Computed values

[Boltzmann equation in the hybrid HSE06] BiAlTeO6 (P312): coherence fraction κ_C/κ_L at 300 K (HSE06, BTE) = 3.58 %, HSE06 Boltzmann-transport lattice thermal conductivity anisotropy (highest/lowest direction) at 300 K = 1.37, min. principal κ_L (300 K, BTE, HSE06) = 4.84 W/(m K), avg. phonon linewidth/frequency (300 K, BTE, HSE06) = 1.31 %, κ_l,avg (HSE06, T = 300 K) = 6.02 W/(m K)
[r2SCAN] MnAs2O6 (P-31m): magnetic moment = 0.00 μB per atom